First-principles data

NbBr5 adsorbed on Si-terminated NbSi2(10-12) precovered with 9.8 H per nm², 1.53 nm² cell; rev-vdW-DF2 (remark: the surface itself rearranges; the layer rearranges into a higher form than its reference, and a lower one may exist; it may split as it lands); shortest adsorbate-to-substrate Nb–Si bond distance 2.54 angstrom; shortest niobium-niobium bond from adsorbate to surface 3.37 angstrom; shortest adsorbate-to-substrate Br–Si bond distance 2.34 angstrom; shortest adsorbate-to-substrate Br–Nb bond distance 2.67 angstrom; max. Nb-Br bond length (adsorbate) 2.83 angstrom